Simulation summary

Formula; Symmetry; System; Method; Remark; Result
SrFe2OS2; Pmmn; (011) surface; HSE06, as a correction to r2SCAN+rVV10; -; "E_vac − E_VBM (HSE06) 5.09 eV; HSE06 electron affinity 2.62 eV"
Co31 Cu6 Ge2 Pt9; Cm; -; r²SCAN; the magnetic order is undecided; net magnetic moment μ 1.25 μB/atom
Pr2ScGaO6; P21/c; neutral O vacancy, O-rich; r²SCAN; -; formation energy E_f 6.14 eV
Au3 Ge2 P4; C2/c; (100) slab; r²SCAN; -; work function Φ 4.63 eV